1. Re on an AlP(001) substrate: r2SCAN with HSE06 band edges (remark: this method failed a lab check: a barrier's change between two contacts on one III–V crystal; this method failed a lab check: a barrier's change between two nitrides or other such compounds on Si or Ge) Ec − EF at the interface 0.594 eV, EF − Ev at the interface 1.66 eV
2. B2 TbMg(110) on a cubic CdTe(110) substrate: r2SCAN+rVV10 with HSE06 band edges (remark: this method failed a lab check: a barrier's change between two metals on one substrate; 4f levels left out) Ec − EF at the interface 0.0769 eV, EF − Ev at the interface 1.21 eV
3. Sn(100)/HfO₂(101) (tetragonal zirconia structure) interface: r2SCAN+rVV10 with HSE06 band edges Ec − EF at the interface 2.04 eV
4. In(101) on YF3(010) (β-YF3 structure): r2SCAN+rVV10 with HSE06 band edges Ec − EF at the interface 3.52 eV
5. monolayer TiS₃ contacted by Al(110): r2SCAN+rVV10 with HSE06 band edges (remark: the sheet didn't stay whole; this method failed a lab check: a barrier's change between two contacts, against spectra) Ec − EF at the interface 0.137 eV, EF − Ev at the interface 0.979 eV
6. P63/mmc C(0001) on P63/mmc WS2(0001): r2SCAN+rVV10 with HSE06 band edges (remark: this method failed a lab check: a barrier's change between two metals on one substrate) Ec − EF at the interface 0.391 eV, EF − Ev at the interface 1.11 eV
7. tetragonal InBi(001) on a cubic BaSe(100) substrate: r2SCAN+rVV10 with HSE06 band edges (remark: this method failed a lab check: a barrier's change between two metals on one substrate) Ec − EF at the interface 1.52 eV, EF − Ev at the interface 1.14 eV
8. Sb on CdS(10-10): r2SCAN with HSE06 band edges (remark: this method failed a lab check: a barrier's change between two contacts on one III–V crystal; this method failed a lab check: a barrier's change between two nitrides or other such compounds on Si or Ge) Ec − EF at the interface 0.457 eV, EF − Ev at the interface 1.71 eV
9. cubic ScSb(100) on a rhombohedral RbDyS₂(0001) substrate: r2SCAN+rVV10 with HSE06 band edges (remark: this method failed a lab check: a barrier's change between two metals on one substrate; 4f levels left out) Ec − EF at the interface 2.88 eV, EF − Ev at the interface 0.264 eV
10. P4/mmm MnAl(201) on P63/mmc MgMoN2(0001), fit 3: r2SCAN+rVV10 with HSE06 band edges (remark: this method failed a lab check: a barrier's change between two metals on one substrate) Ec − EF at the interface 1.23 eV, EF − Ev at the interface 0.0494 eV
11. hexagonal ScB₂(10-11) on a cubic AlAs(110) substrate: r2SCAN+rVV10 with HSE06 band edges (remark: this method failed a lab check: a barrier's change between two metals on one substrate) Ec − EF at the interface 0.882 eV, EF − Ev at the interface 1.10 eV
12. bcc Nb(100) on a rhombohedral CaPtF₆(11-20) substrate: r2SCAN+rVV10 with HSE06 band edges (remark: this method failed a lab check: a barrier's change between two metals on one substrate) Ec − EF at the interface 1.56 eV, EF − Ev at the interface 3.08 eV